Simulation summary

When one silicon atom substituting for nickel in the uppermost plane of the nickel-terminated (100) face of delta-Ni2Si (indexed with b < a < c) is calculated with RPBE on rescaled rev-vdW-DF2 geometries (remark: the same calculation in rev-vdW-DF2 missed its lab check on pure metals; the clean slab may be magnetic), the E_f(Si_Ni) vs. solid Si and FM bulk Ni is 0.02 eV.
We ran rev-vdW-DF2 on one Ti atom filling a single Ta vacancy 0.8 Å beneath the Si-terminated (10-12) facet of TaSi2 (remark: this method missed its lab check on pure metals) and found that its Ti_Ta defect formation energy with chemical potentials from solid Ti and solid Ta is -0.38 eV and its E_seg (vs. equivalent site 4.2 Å deep, negative when this site is preferred) is -0.14 eV.
We ran r²SCAN+rVV10 on rescaled rev-vdW-DF2 geometries on the Si-terminated CoSi2(111) surface with one Si atom at 4.5 Å depth replaced by S (remark: the same calculation in rev-vdW-DF2 missed its lab check on pure metals; the thin clean slab is slightly more stable with its upper planes slid) and found that its E_sub (S from H2S(g) − H2(g), Si to Si(s)) is 0.98 eV and its E_seg (vs. equivalent site 6.1 Å deep, negative when this site is preferred) is 0.01 eV.
We ran RPBE on rescaled rev-vdW-DF2 geometries on a single Zn-for-Mo substitution 1.1 Å under the terminating Si plane of tetragonal MoSi2(112) (Zn does not stay on-site when relaxed) (remark: the same calculation in rev-vdW-DF2 missed its lab check on pure metals; metastable, as a structure with a displaced host atom lies lower) and found that its Zn_Mo defect formation energy with chemical potentials from solid Zn and solid Mo is 2.74 eV and its E_seg (vs. equivalent site 5.0 Å deep, negative when this site is preferred) is -0.60 eV.